DFT results

When Cu on Hf's site in monoclinic HfO2 (P21/c) (net spin 2 μB at charge -1 and 1 μB at charge -2, in a metastable form at charge -1) is calculated with HISS (remark: the host also self-traps holes; such values missed their lab check), the vertical emission energy for radiative capture of a hole by the defect in charge state -2 is 0.43 eV and the vertical optical ionization energy, hole to the valence band, initial charge state -1 is 3.41 eV.
When Sb on Si's site in beta-Si3N4 (P63/m) (net spin 1 μB at charge 0 and 0 μB at charge -1, in a metastable form at charge -1) is calculated with DD-r2SCAN (remark: one charge is never the lowest (negative U); such values missed their lab check), the vertical emission energy for recombination of a conduction band electron with the defect in charge state 0 is 1.45 eV, the vertical photoionization energy for electron emission from charge state -1 is 3.80 eV, the vertical emission energy for radiative capture of a hole by the defect in charge state -1 is 3.15 eV and the vertical optical ionization energy, hole to the valence band, initial charge state 0 is 5.51 eV.
When an As_Si-V_C pair in 4H-silicon carbide (P63mc, hexagonal) (C(h) and Si(h) sites, M = 1 μB (q = +2) and 0 μB (q = +1)) is calculated with DD-r2SCAN (remark: such values missed their lab check), the vertical emission energy for recombination of a conduction band electron with the defect in charge state +2 is 2.01 eV, the vertical photoionization energy for electron emission from charge state +1 is 2.91 eV, the vertical emission energy for radiative capture of a hole by the defect in charge state +1 is 0.60 eV and the vertical optical ionization energy, hole to the valence band, initial charge state +2 is 1.50 eV.
When a Ge_Ga-H_i pair in gallium(III) nitride (M_tot = 1 μ_B at q = +1, M_tot = 0 μ_B at q = 0, metastable state at q = +1) is calculated with HSE06 (remark: one charge is never the lowest (negative U); the pair isn't bound at some charges; such energies were too low in their lab check), the vertical emission energy for recombination of a conduction band electron with the defect in charge state +1 is 0.68 eV, the vertical photoionization energy for electron emission from charge state 0 is 2.92 eV, the vertical emission energy for radiative capture of a hole by the defect in charge state 0 is 0.29 eV and the vertical optical ionization energy, hole to the valence band, initial charge state +1 is 2.54 eV.
When Pd on Si's site next to interstitial H in diamond cubic Si (Fd-3m) (net spin 0 μB at charge +1 and 1 μB at charge 0) is calculated with r²SCAN (remark: such energies were too low in their lab check), the vertical emission energy for recombination of a conduction band electron with the defect in charge state +1 is 0.42 eV, the vertical photoionization energy for electron emission from charge state 0 is 0.62 eV, the vertical emission energy for radiative capture of a hole by the defect in charge state 0 is 0.15 eV and the vertical optical ionization energy, hole to the valence band, initial charge state +1 is 0.36 eV.
When C on O's site in β-Ga2O3 (C2/m) (on the O site with 3 Ga neighbours at a mean 1.91 Å, net spin 1 μB at charge +3 and 0 μB at charge +2, in a metastable form at charge +3) is calculated with DD-r2SCAN (remark: it has rearranged away from the named sites; one charge is never the lowest (negative U); such values missed their lab check), the vertical emission energy for recombination of a conduction band electron with the defect in charge state +3 is 1.55 eV and the vertical photoionization energy for electron emission from charge state +2 is 4.55 eV.
We ran HISS on a Co_Zr center in m-zirconium dioxide (total magnetic moment 4 μB for q = -1 and 3 μB for q = -2) (remark: such values missed their lab check) and found that its vertical emission energy for recombination of a conduction band electron with the defect in charge state -1 is 2.68 eV and its vertical photoionization energy for electron emission from charge state -2 is 4.89 eV.
We ran r²SCAN on a P_O center in IGZO (P2/m, monoclinic) (ordered cations, at the O site with nearest neighbours 2 Ga + 2 Zn (d_avg = 2.03 Å), spin moment 1 μB in the +2 charge state and 0 μB in the +1 charge state) (remark: one charge is never the lowest (negative U); such energies were too low in their lab check) and found that its vertical emission energy for recombination of a conduction band electron with the defect in charge state +2 is 0.47 eV and its vertical optical ionization energy, hole to the valence band, initial charge state +2 is 1.32 eV.
We ran DD-r2SCAN on an Al_Si center in quartz (silicon dioxide) (P3221, trigonal) (total magnetic moment 2 μB for q = +1 and 1 μB for q = 0) (remark: such values missed their lab check) and found that its vertical emission energy for recombination of a conduction band electron with the defect in charge state +1 is 6.94 eV, its vertical photoionization energy for electron emission from charge state 0 is 10.20 eV, its vertical emission energy for radiative capture of a hole by the defect in charge state 0 is 0.38 eV and its vertical optical ionization energy, hole to the valence band, initial charge state +1 is 3.64 eV.
When a N_Ge-V_Ge pair in germanium (total magnetic moment 0 μB for q = -1 and 1 μB for q = -2) is calculated with HSE06 (remark: the spin is unsure; depends on the cell's size; such energies were too low in their lab check), the vertical emission energy for recombination of a conduction band electron with the defect in charge state -1 is 0.25 eV, the vertical photoionization energy for electron emission from charge state -2 is 0.43 eV, the vertical emission energy for radiative capture of a hole by the defect in charge state -2 is 0.36 eV and the vertical optical ionization energy, hole to the valence band, initial charge state -1 is 0.54 eV.
When a Ru_i center in sapphire (aluminum oxide) (total magnetic moment 1 μB for q = -1 and 0 μB for q = -2) is calculated with HISS (remark: one charge is never the lowest (negative U); such values missed their lab check), the vertical emission energy for recombination of a conduction band electron with the defect in charge state -1 is 0.26 eV, the vertical photoionization energy for electron emission from charge state -2 is 3.99 eV, the vertical emission energy for radiative capture of a hole by the defect in charge state -2 is 5.45 eV and the vertical optical ionization energy, hole to the valence band, initial charge state -1 is 9.18 eV.